Computed values

Calculations on a free-standing (011) film of 8 cation layers cut from polar orthorhombic (Pca21) Hf0.5Zr0.5O2 (polar axis c, Hf and Zr in alternate planes, with 1 H2O taken up on each face per 37 Å² cell) with LDA on r²SCAN+rVV10 geometries (remark: not checked against measurements; it may have no barrier to the lower form; sensitive to the arrangement of H; only metastable) yield a vacuum level of the positively polarized surface relative to the negatively polarized surface of -1.84 eV.
With HSE06 on r²SCAN+rVV10 geometries, we obtain for a vacuum-separated ZrO2 (001) slab containing 6 cation planes and constructed from the non-centrosymmetric orthorhombic structure (space group Pca2_1) (c as the polar axis, each termination takes up 1 HF per cell of area 27 Å², terminations named for their as-cleaved polarity) (remark: not checked against measurements; the film left that phase as it relaxed, and what it became depends on the search; sensitive to the arrangement of H) a vacuum level of the positively polarized surface relative to the negatively polarized surface of -0.22 eV.
Calculations on a vacuum-separated HfO2 (101) slab containing 8 cation planes and constructed from the non-centrosymmetric orthorhombic structure (space group Pca2_1) (polar along c, each face carrying 4 H2O per 36 Å² surface cell) with r²SCAN+rVV10 (remark: not checked against measurements; it may have no barrier to the lower form; some molecules are loosely bound and turn easily; sensitive to the arrangement of H; only metastable) yield a vacuum level of the positively polarized surface relative to the negatively polarized surface of -2.25 eV and an ionisation potential shift relative to the clean slab (measured from the bulk valence band maximum, averaged over the two faces) of -0.18 eV.